Calculated properties

| compound | space group | system | experimental value | functional | result |
|---|---|---|---|---|---|
| B4N3P | Amm2 | - | - | r2SCAN+rVV10 | calculated Eg^dir 1.189 eV |
| CsGeI2Br | Pmmm | +2% uniaxial strain along [100] | - | DFT (PBEsol) | volume 38 A^3/atom |
| HfTiO4 | C2/m, #12 | +2.4% biaxial strain in the (001) plane | unstrained HfTiO4 (Pbcn): density = 7.21 g/cm³ | DFT (PBEsol) | a-axis length 11.01 Å; b lattice parameter 3.971 Å; cell parameter along the c axis 7.644 Å; volumetric mass density 6.243 g/cm3; average nearest-neighbour interatomic distance 1.965 Å; minimum distance from Hf to its nearest neighbors 2.035 Å |
| Li8HfO6 | R-3, #148 | - | - | WC | calculated band gap 5.4 eV |